Crystal; Space group; System; Method; Remark; Result
CoRh(010); Amm2, #38; 7.4 Å film; PBE; doubtful: it includes the strain energy of another functional's geometry; surface energy per unit area 2.25 J/m^2
Al2SbBi; P-4m2, #115; -; revPBE; -; "calculated width of the largest electronic gap close to E_F 0.317 eV; calculated E_gap (HOMO-LUMO) 0.317 eV"